First-principles data

At the HISS level, O-vacancy defect near the interface of an amorphous ZrO2 film on amorphous Al2O3 (site in the amorphous ZrO2 film, 5.4 Å off interface 1, CN = 3 (Zr)) (remark: one site in one model; shallow levels aren't counted; a lower structure may be missing) shows a most stable defect charge state with the Fermi energy at the amorphous ZrO2 valence-band edge of 2 e and a stable charge q with the Fermi energy at the amorphous ZrO2 conduction-band edge of 0.00 e.